DFT results

With r2SCAN on HSE06 geometries, we obtain for Si on Hf's site next to interstitial H in monoclinic HfO2 (P21/c) (charge 0, spin 1/2, about C1 symmetry) (remark: this charge is never the stable one) a total spin population on the H atoms of 0.23 electrons, a total spin population on the Hf atoms of 0.03 electrons, a total spin population on the O atoms of 0.36 electrons and a total spin population on the Si atoms of 0.38 electrons.